Y2CuAu (Amm2)
functional: r²SCAN
unscreened Drude plasma frequency ħω_p: 3.76 eV
smallest principal Drude plasma energy ħω_p: 3.25 eV
lowest-energy plasmon: 12.06 eV
−Re(ε)/Im(ε) at a wavelength of 633 nm: 0.79
α_s (opaque sample): 37 %
visible light transmittance of a 10 nm film: 41 %

Rh7Sn2Sr3 (R-3m)
functional: r²SCAN
unscreened Drude plasma frequency ħω_p: 2.43 eV
lowest-energy plasmon: 10.66 eV
−Re(ε)/Im(ε) at a wavelength of 633 nm: 0.43
α_s (opaque sample): 38 %
visible light transmittance of a 10 nm film: 26 %
width of the hyperbolic frequency range: 0.00 eV

AgAl3Cu4 (Pmma)
functional: r²SCAN
unscreened Drude plasma frequency ħω_p: 6.28 eV
smallest principal Drude plasma energy ħω_p: 5.46 eV
lowest-energy plasmon: 15.54 eV
−Re(ε)/Im(ε) at a wavelength of 633 nm: 0.10
α_s (opaque sample): 30 %
visible light transmittance of a 10 nm film: 19 %

AlO9Sr3V2 (P-3m1)
functional: r2SCAN+U
unscreened Drude plasma frequency ħω_p: 1.75 eV
smallest principal Drude plasma energy ħω_p: 1.20 eV
lowest-energy plasmon: 1.02 eV
optical transparency window width ΔE above the plasmon: 1.25 eV
α_s (opaque sample): 78 %
visible light transmittance of a 10 nm film: 81 %

Cu2PtSi (Immm)
functional: r²SCAN
unscreened Drude plasma frequency ħω_p: 6.89 eV
smallest principal Drude plasma energy ħω_p: 4.91 eV
lowest-energy plasmon: 18.54 eV
−Re(ε)/Im(ε) at a wavelength of 633 nm: 0.22
α_s (opaque sample): 35 %
visible light transmittance of a 10 nm film: 25 %

CuFSe (Pmn2_1)
functional: r²SCAN
unscreened Drude plasma frequency ħω_p: 3.94 eV
smallest principal Drude plasma energy ħω_p: 1.38 eV
lowest-energy plasmon: 4.97 eV
optical transparency window width ΔE above the plasmon: 0.16 eV
−Re(ε)/Im(ε) at a wavelength of 633 nm: 0.29
α_s (opaque sample): 44 %

Ca3ZrZn4 (P4/mmm)
functional: r²SCAN
unscreened Drude plasma frequency ħω_p: 4.10 eV
smallest principal Drude plasma energy ħω_p: 2.31 eV
lowest-energy plasmon: 12.43 eV
−Re(ε)/Im(ε) at a wavelength of 633 nm: 0.45
α_s (opaque sample): 39 %
visible light transmittance of a 10 nm film: 38 %

L10 NiPt (P4/mmm)
functional: r²SCAN
unscreened Drude plasma frequency ħω_p: 7.28 eV
smallest principal Drude plasma energy ħω_p: 6.91 eV
−Re(ε)/Im(ε) at a wavelength of 633 nm: 0.74
α_s (opaque sample): 27 %
visible light transmittance of a 10 nm film: 19 %
width of the hyperbolic frequency range: 0.00 eV

Hf6Ni2S (C2/m)
functional: r²SCAN
unscreened Drude plasma frequency ħω_p: 2.89 eV
smallest principal Drude plasma energy ħω_p: 2.10 eV
lowest-energy plasmon: 18.74 eV
α_s (opaque sample): 45 %
visible light transmittance of a 10 nm film: 25 %
width of the hyperbolic frequency range: 0.00 eV

NbPt12Sn3 (P4/mmm)
functional: r²SCAN
unscreened Drude plasma frequency ħω_p: 2.19 eV
smallest principal Drude plasma energy ħω_p: 1.69 eV
lowest-energy plasmon: 22.78 eV
α_s (opaque sample): 43 %
visible light transmittance of a 10 nm film: 11 %
width of the hyperbolic frequency range: 0.00 eV

AgCa4Pt3 (Pmm2)
functional: r²SCAN
unscreened Drude plasma frequency ħω_p: 3.64 eV
smallest principal Drude plasma energy ħω_p: 2.82 eV
lowest-energy plasmon: 7.08 eV
−Re(ε)/Im(ε) at a wavelength of 633 nm: 0.08
α_s (opaque sample): 49 %
visible light transmittance of a 10 nm film: 31 %

P6ScY5 (C2/m)
functional: r²SCAN
unscreened Drude plasma frequency ħω_p: 1.88 eV
lowest-energy plasmon: 16.52 eV
α_s (opaque sample): 62 %
visible light transmittance of a 10 nm film: 40 %
width of the hyperbolic frequency range: 0.00 eV
absorptive part ε_2 of the interband dielectric function averaged from 800 to 2500 nm: 6.6

Fe3Pt2 (I4/mmm)
functional: r²SCAN
unscreened Drude plasma frequency ħω_p: 6.04 eV
smallest principal Drude plasma energy ħω_p: 5.45 eV
α_s (opaque sample): 37 %
visible light transmittance of a 10 nm film: 16 %
width of the hyperbolic frequency range: 0.00 eV
absorptive part ε_2 of the interband dielectric function averaged from 800 to 2500 nm: 26

In7Sn2 (P-31m)
functional: r²SCAN
unscreened Drude plasma frequency ħω_p: 9.22 eV
−Re(ε)/Im(ε) at a wavelength of 633 nm: 2.2
α_s (opaque sample): 11 %
visible light transmittance of a 10 nm film: 13 %
absorptive part ε_2 of the interband dielectric function averaged from 800 to 2500 nm: 46

CaPt5 (P6/mmm)
functional: r²SCAN
unscreened Drude plasma frequency ħω_p: 5.13 eV
smallest principal Drude plasma energy ħω_p: 4.77 eV
lowest-energy plasmon: 21.22 eV
−Re(ε)/Im(ε) at a wavelength of 633 nm: 0.57
α_s (opaque sample): 30 %
visible light transmittance of a 10 nm film: 23 %

CrPdRh2 (P4/mmm)
functional: r²SCAN
unscreened Drude plasma frequency ħω_p: 5.81 eV
smallest principal Drude plasma energy ħω_p: 3.66 eV
lowest-energy plasmon: 9.16 eV
−Re(ε)/Im(ε) at a wavelength of 633 nm: 0.65
α_s (opaque sample): 25 %
visible light transmittance of a 10 nm film: 14 %

CaGa2Pt2Ti (P-3m1)
functional: r²SCAN
unscreened Drude plasma frequency ħω_p: 4.45 eV
smallest principal Drude plasma energy ħω_p: 3.82 eV
lowest-energy plasmon: 13.64 eV
α_s (opaque sample): 46 %
visible light transmittance of a 10 nm film: 26 %
width of the hyperbolic frequency range: 0.00 eV

AuNNb2V (P4/mmm)
functional: r²SCAN
unscreened Drude plasma frequency ħω_p: 3.47 eV
smallest principal Drude plasma energy ħω_p: 2.48 eV
lowest-energy plasmon: 13.57 eV
α_s (opaque sample): 44 %
visible light transmittance of a 10 nm film: 18 %
width of the hyperbolic frequency range: 0.00 eV

Ac3V2N6 (I4/mmm)
functional: r²SCAN
unscreened Drude plasma frequency ħω_p: 2.52 eV
smallest principal Drude plasma energy ħω_p: 0.44 eV
lowest-energy plasmon: 0.92 eV
optical transparency window width ΔE above the plasmon: 0.24 eV
α_s (opaque sample): 65 %
visible light transmittance of a 10 nm film: 45 %

Rh5Sn3 (Pbam)
functional: r²SCAN
unscreened Drude plasma frequency ħω_p: 2.18 eV
smallest principal Drude plasma energy ħω_p: 1.99 eV
lowest-energy plasmon: 18.80 eV
−Re(ε)/Im(ε) at a wavelength of 633 nm: 0.20
α_s (opaque sample): 40 %
visible light transmittance of a 10 nm film: 20 %

Au12Cu3Zn (P4/mmm)
functional: r²SCAN
unscreened Drude plasma frequency ħω_p: 7.10 eV
smallest principal Drude plasma energy ħω_p: 6.90 eV
−Re(ε)/Im(ε) at a wavelength of 633 nm: 2.4
α_s (opaque sample): 22 %
visible light transmittance of a 10 nm film: 52 %
width of the hyperbolic frequency range: 0.00 eV

L21 AlCo2Zr
functional: r²SCAN
unscreened Drude plasma frequency ħω_p: 3.92 eV
lowest-energy plasmon: 16.03 eV
α_s (opaque sample): 51 %
visible light transmittance of a 10 nm film: 24 %
absorptive part ε_2 of the interband dielectric function averaged from 800 to 2500 nm: 12

La2RhPtZn4 (Amm2)
functional: r²SCAN
unscreened Drude plasma frequency ħω_p: 4.03 eV
smallest principal Drude plasma energy ħω_p: 3.25 eV
lowest-energy plasmon: 12.22 eV
α_s (opaque sample): 43 %
visible light transmittance of a 10 nm film: 23 %
width of the hyperbolic frequency range: 0.00 eV

Co2CuGe (I4/mmm)
functional: r²SCAN
unscreened Drude plasma frequency ħω_p: 3.50 eV
smallest principal Drude plasma energy ħω_p: 3.27 eV
lowest-energy plasmon: 17.80 eV
−Re(ε)/Im(ε) at a wavelength of 633 nm: 0.10
α_s (opaque sample): 43 %
visible light transmittance of a 10 nm film: 26 %

CaGaMg2 (P4/nmm)
functional: r²SCAN
unscreened Drude plasma frequency ħω_p: 4.73 eV
smallest principal Drude plasma energy ħω_p: 1.68 eV
lowest-energy plasmon: 11.66 eV
−Re(ε)/Im(ε) at a wavelength of 633 nm: 0.72
α_s (opaque sample): 28 %
visible light transmittance of a 10 nm film: 23 %

Pt2RuZr (P4/mmm)
functional: r²SCAN
unscreened Drude plasma frequency ħω_p: 5.10 eV
smallest principal Drude plasma energy ħω_p: 4.76 eV
lowest-energy plasmon: 13.15 eV
α_s (opaque sample): 41 %
visible light transmittance of a 10 nm film: 15 %
width of the hyperbolic frequency range: 0.00 eV

BaIn3Ir2 (Cmcm)
functional: r²SCAN
unscreened Drude plasma frequency ħω_p: 3.07 eV
smallest principal Drude plasma energy ħω_p: 2.86 eV
lowest-energy plasmon: 11.67 eV
−Re(ε)/Im(ε) at a wavelength of 633 nm: 0.16
α_s (opaque sample): 45 %
visible light transmittance of a 10 nm film: 42 %

CaPtRhSi2 (I-4m2)
functional: r²SCAN
unscreened Drude plasma frequency ħω_p: 4.17 eV
smallest principal Drude plasma energy ħω_p: 4.05 eV
lowest-energy plasmon: 17.81 eV
−Re(ε)/Im(ε) at a wavelength of 633 nm: 0.38
α_s (opaque sample): 43 %
visible light transmittance of a 10 nm film: 37 %

Y2GaSi3 (Imm2)
functional: r²SCAN
unscreened Drude plasma frequency ħω_p: 4.57 eV
smallest principal Drude plasma energy ħω_p: 3.96 eV
lowest-energy plasmon: 15.42 eV
−Re(ε)/Im(ε) at a wavelength of 633 nm: 0.10
α_s (opaque sample): 40 %
visible light transmittance of a 10 nm film: 24 %

Hf6O (P-31m)
functional: r²SCAN
unscreened Drude plasma frequency ħω_p: 3.14 eV
smallest principal Drude plasma energy ħω_p: 2.54 eV
lowest-energy plasmon: 9.32 eV
α_s (opaque sample): 45 %
visible light transmittance of a 10 nm film: 20 %
width of the hyperbolic frequency range: 0.00 eV

Ac2AuO2 (I4/mmm)
functional: r²SCAN
unscreened Drude plasma frequency ħω_p: 3.27 eV
smallest principal Drude plasma energy ħω_p: 1.27 eV
lowest-energy plasmon: 1.75 eV
optical transparency window width ΔE above the plasmon: 0.73 eV
α_s (opaque sample): 66 %
visible light transmittance of a 10 nm film: 93 %

Sc2ZrAg (P4/mmm)
functional: r²SCAN
unscreened Drude plasma frequency ħω_p: 3.92 eV
smallest principal Drude plasma energy ħω_p: 3.35 eV
lowest-energy plasmon: 13.21 eV
−Re(ε)/Im(ε) at a wavelength of 633 nm: 0.31
α_s (opaque sample): 39 %
visible light transmittance of a 10 nm film: 28 %